Calculated properties

crystal & symmetry & case & method & median mean free path of heat-carrying phonons [nm] & v$_{median}$ of heat-carrying phonons [km s⁻¹] & median lifetime of the phonons responsible for heat conduction [ps] \\
\hline
Cu2HgSnS4 & Pmn21 & at 300 K & DFT (r2SCAN) & 68 & 1.8 & 35 \\
Ti5Si3 & P63/mcm & at 300 K & DFT (r2SCAN) & 54 & 4.2 & 14 \\
Ba2ZnIrO6 & Fm-3m, no. 225 & evaluated at temperature T = 300 K & DFT (r2SCAN) & 17 & 2.6 & 6.6 \\
iron(III) oxyfluoride & Pnma & at a temperature of 600 K & r2SCAN+U & 7.2 & 3.1 & 2.2 \\
Ag$_{2}$ZnSnTe$_{2}$S$_{2}$ & Fmm2 & at a temperature of 300 K & r2SCAN+rVV10 & 8.0 & 1.4 & 6.3 \\
TaNbO$_{5}$ & Cc & at a temperature of 600 K & DFT (r2SCAN) & 4.1 & 2.5 & 1.5 \\
AgTiTeO$_{6}$ & C2/c & at a temperature of 300 K & DFT (r2SCAN) & 40 & 2.5 & 15 \\
BiScSe3 & R3m & at 300 K & r2SCAN+rVV10 & 48 & 1.8 & 22 \\
α-sodium monouranate & - & at a temperature of 300 K & DFT (r2SCAN) & 14 & 2.8 & 3.9 \\
PtCrSbO$_{6}$ & P4$_{2}$nm & at a temperature of 300 K & r2SCAN+U & 130 & 3.6 & 29 \\
Cu$_{3}$VTe$_{2}$Se$_{2}$ & Cmm2 & at a temperature of 600 K & DFT (r2SCAN) & 45 & 1.8 & 22 \\
chalcopyrite MgSnAs$_{2}$ & I$\bar{4}$2d & at a temperature of 300 K & r2SCAN+rVV10 & 280 & 2.2 & 100 \\